DFT results

With r²SCAN, we obtain for Zr at the [11̄0] Σ19 (116) symmetric tilt grain boundary in bcc Mo (area per solute atom of 0.61 nm²) (remark: not checked against measurements) an E_seg^FS (substitutional site in bulk Mo → most stable site on either fracture surface, negative = bound) of -1.27 eV.
Calculations on S at the Mo(110)/TaN(0001) coincidence interface with Ta-terminated WC-type TaN (one solute atom per 1.05 nm², with TaN strained 1.4% and -0.7% to fit a 15:14 surface-cell match at 0.4° rotation) with r²SCAN (remark: not checked against measurements; an idealized interface, with no sites tried inside the TaN; the host has moments that may be an artifact) yield an E_seg^FS, solute from a bulk substitutional site in Mo to the Mo fracture surface (negative = binding) of -4.69 eV.
With r²SCAN, we obtain for Sc at the coincidence interface of Mo(110) with Al-terminated α-Al2O3(0001) (one solute atom per 0.77 nm², matched at 11:4 surface cells, rotated by 7.1°, Al2O3 strained by 2.4% and -3.9%) (remark: not checked against measurements; an idealized interface, with no sites tried inside the Al2O3; the cell's two interfaces act on each other across the thin layer) an E_seg^FS, solute from a bulk substitutional site in Mo to the Mo fracture surface (negative = binding) of -1.57 eV.
Calculations on F at the coincidence interface of Mo(110) with two sheets of graphene (one solute atom per 1.12 nm², matched at 16:22 surface cells, rotated by 6.2°, graphene strained by -0.1% and -2.6%) with r2SCAN+rVV10 (remark: not checked against measurements; an idealized interface, with no sites tried inside the graphene) yield a free-surface segregation energy from a substitutional site in bulk Mo (negative if bound) (solute on the graphene fracture surface) of -2.20 eV.
Calculations on Ga at the Mo(110)/TiN(111) coincidence interface with Ti-terminated TiN (one solute atom per 0.98 nm², with TiN strained 0.2% and -2.7% to fit a 14:13 surface-cell match at 0.8° rotation) with r²SCAN (remark: not checked against measurements; an idealized interface, with no sites tried inside the TiN) yield an E_seg^FS, solute from a bulk substitutional site in Mo to the Mo fracture surface (negative = binding) of -1.23 eV.